r²SCAN+rVV10 run on MgZnSe2 (space group P-4m2), interstitial Al, an ordered alloy finished: Bader charge of the Al atom in charge state +3 = 2.25 e, Bader charge of the Al atom in charge state +1 = 0.74 e, Bader charge of the Al atom in charge state 0 = 1.24 e, Bader charge of the Al atom in charge state -1 = 0.93 e
r²SCAN+rVV10 run on fluorinated alpha-Al₂O₃(0001), 15.3 F/nm², top Al atom (originally bonded to 3 O and 3 F) carrying 2 CF3COO (the surface has 2 F fewer), 1.37 nm^2 surface supercell (remark: a state may be metastable) finished: Al Bader charge = 2.61 e, Σq_Bader over the ligands = -1.74 e, outward shift of the Al atom = 0.06 angstrom, smallest bond length linking the aluminum atom to the surface = 1.76 angstrom, number of remaining Al–surface bonds = 4
r²SCAN+rVV10 run on 6-coordinate surface site on α-AlF₃(011̄2), top Al atom (originally bonded to 6 F) carrying 3 acac (the surface has 3 F fewer), 1.92 nm^2 surface supercell (remark: a state may be metastable; crowded by its periodic images) finished: Al Bader charge = 2.63 e, Σq_Bader over the ligands = -2.49 e, outward shift of the Al atom = 1.42 angstrom, smallest bond length linking the aluminum atom to the surface = 1.74 angstrom, number of remaining Al–surface bonds = 2